{"compound": "C14H13AgClN5O4", "space_group": "No. 11", "method": "r2SCAN+rVV10", "electrons per atom (filled shells, Ag 4d)": 9.8, "band centre from the valence band top (filled shells, Ag 4d) [eV]": -2.09, "electrons per atom (filled shells, C 2p)": 2.7, "band centre from the valence band top (filled shells, C 2p) [eV]": -5.39, "electrons per atom (filled shells, O 2p)": 4.7, "band centre from the valence band top (filled shells, O 2p) [eV]": -3.83}